With r²SCAN, we obtain for a (11$\bar{2}$0)-oriented hexagonal FrScSe$_{2}$ surface (P6$_{3}$/mmc, No. 194) (10.0 Å film) a surface energy of 0.37 J/m².
Calculations on the (11-20) surface of PbCdSTe (R3m) (6.3 Å film) with AM05 (remark: doubtful: it includes the strain energy of another functional's geometry) yield a surface energy of 0.24 J/m².